Computed values

DFT-r2SCAN predicts that hexagonal Au2InY (P63/mmc) has a reflectance (450 nm) of 45 %, a reflectance (550 nm) of 47 %, a reflectance (633 nm) of 45 % and a reflectance (650 nm) of 44 %.
DFT-r2SCAN gives CaPt5As (P4/mmm) a reflectance (450 nm) of 60 %, a reflectance (550 nm) of 61 %, a reflectance (633 nm) of 58 % and a reflectance (650 nm) of 58 %.
DFT-r2SCAN predicts that monoclinic GeNiSr (C2/m) has a reflectance (450 nm) of 37 %, a reflectance (550 nm) of 42 %, a reflectance (633 nm) of 48 % and a reflectance (650 nm) of 49 %.
DFT-r2SCAN gives tetragonal GaLa2Sn8 (P4/mmm) a reflectance (450 nm) of 69 %, a reflectance (550 nm) of 72 %, a reflectance (633 nm) of 72 % and a reflectance (650 nm) of 72 %.
DFT-r2SCAN predicts that tetragonal Ag3Zn4 (I4/mmm) has a reflectance (450 nm) of 69 %, a reflectance (550 nm) of 71 %, a reflectance (633 nm) of 70 % and a reflectance (650 nm) of 69 %.
DFT-r2SCAN gives orthorhombic AlTa5 (Cmmm) a reflectance (450 nm) of 53 %, a reflectance (550 nm) of 58 %, a reflectance (633 nm) of 60 % and a reflectance (650 nm) of 60 %.
DFT-r2SCAN predicts that V6IrGa (Pm-3) has a reflectance (450 nm) of 61 %, a reflectance (550 nm) of 64 %, a reflectance (633 nm) of 64 % and a reflectance (650 nm) of 64 %.
DFT-r2SCAN gives hexagonal AlC2SSc4 (P-6m2) a reflectance (450 nm) of 36 %, a reflectance (550 nm) of 40 %, a reflectance (633 nm) of 42 % and a reflectance (650 nm) of 42 %.
DFT-r2SCAN predicts that monoclinic Ag5Al2 (C2/m) has a reflectance (450 nm) of 64 %, a reflectance (550 nm) of 68 %, a reflectance (633 nm) of 69 % and a reflectance (650 nm) of 70 %.
r²SCAN+rVV10 gives monoclinic Se5Y6 (C2/m) a reflectance (450 nm) of 36 %, a reflectance (550 nm) of 56 %, a reflectance (633 nm) of 66 % and a reflectance (650 nm) of 67 %.
DFT-r2SCAN gives cubic AlNbTiV (F-43m) a reflectance (450 nm) of 54 %, a reflectance (550 nm) of 54 %, a reflectance (633 nm) of 58 % and a reflectance (650 nm) of 58 %.
r²SCAN+rVV10 predicts that trigonal HfSeTe (P3m1) has a reflectance (450 nm) of 25 %, a reflectance (550 nm) of 48 %, a reflectance (633 nm) of 55 % and a reflectance (650 nm) of 54 %.
DFT-r2SCAN gives SrNi12Si6 (R-3m) a reflectance (450 nm) of 39 %, a reflectance (550 nm) of 50 %, a reflectance (633 nm) of 54 % and a reflectance (650 nm) of 54 %.
DFT-r2SCAN gives tetragonal FeSiZr (P4/nmm) a reflectance (450 nm) of 42 %, a reflectance (550 nm) of 51 %, a reflectance (633 nm) of 54 % and a reflectance (650 nm) of 54 %.
DFT-r2SCAN predicts that tetragonal Au3Cu12Zn (P4/mmm) has a reflectance (450 nm) of 55 %, a reflectance (550 nm) of 66 %, a reflectance (633 nm) of 75 % and a reflectance (650 nm) of 78 %.
DFT-r2SCAN predicts that monoclinic P2RhSe3Y6 (C2/m) has a reflectance (450 nm) of 30 %, a reflectance (550 nm) of 33 %, a reflectance (633 nm) of 28 % and a reflectance (650 nm) of 26 %.